{"compound": "copper germanium telluride", "space_group": "No. 44", "system": "at 2 GPa", "method": "HSE06", "theoretical bandgap energy [eV]": 0.00}
{"compound": "Ba2Hg4Si3GeO14", "space_group": "No. 6", "method": "DD-PBE0", "theoretical bandgap energy [eV]": 3.06}
{"compound": "Mg-Cu-Ga compound MgCu2Ga", "space_group": "No. 119", "method": "rVV10", "theoretical bandgap energy [eV]": 0.00}
{"compound": "Ag4CuAuNb2Te8", "space_group": "No. 119", "system": "at 3 GPa", "method": "PBEsol", "theoretical bandgap energy [eV]": 0.85}
{"compound": "Al5BNP3As2", "space_group": "No. 6", "system": "+1% biaxial strain parallel to (100)", "method": "PBEsol", "theoretical bandgap energy [eV]": 0.00}
{"compound": "Lu3CuGeS7", "space_group": "No. 173", "system": "at 7.5 GPa", "method": "HSE06", "theoretical bandgap energy [eV]": 2.80}
{"compound": "vanadium cadmium carbide V5CdC2", "space_group": "No. 71", "method": "HSEsol", "theoretical bandgap energy [eV]": 0.00}
{"compound": "Ag2ScAlS2Te2", "space_group": "No. 5", "method": "GW (G₀W₀@HSE06)", "theoretical bandgap energy [eV]": 2.26}
{"compound": "Fe-Co-Pd compound Fe3Co3Pd2", "space_group": "No. 69", "method": "PBEsol", "theoretical bandgap energy [eV]": 0.00}
{"compound": "scheelite-type barium tungstate", "system": "strained +2.25% in shear between [001] and [110]", "method": "GLLB-SC", "theoretical bandgap energy [eV]": 7.43}
{"compound": "cesium indium chromium chloride Cs2InCrCl6", "space_group": "No. 225", "system": "keeping the Cs2InCrBr6 lattice", "method": "r²SCAN50", "theoretical bandgap energy [eV]": 5.56}
{"compound": "nitronium nitrate (nitrogen pentoxide)", "space_group": "No. 194", "method": "evGW@r²SCAN", "theoretical bandgap energy [eV]": 7.26}